Simulation summary

Formula, Symmetry, System, Functional, Result
spinel HgAl2S4, -, -, HSE, computed direct band gap 2.41 eV
La2YMn3P3O3, Pmmn, "double counting: following, kelvin: 600", "PBEsol+DMFT at 600 K, paramagnetic", paramagnetic bandgap Eg calculated with DMFT 0.6 eV; largest screened local moment along one axis from paramagnetic DMFT 4.3 Bohr magnetons; largest DMFT instantaneous on-site magnetic moment (z component) 4.38 Bohr magnetons
Cs3CuZn2As3 (cesium copper zinc arsenide), P-62m, no spin, r2SCAN+rVV10, B0 37 GPa
FeCoAs4 (iron cobalt arsenide), C2/m, no spin, r²SCAN, computed bandgap 0.31 eV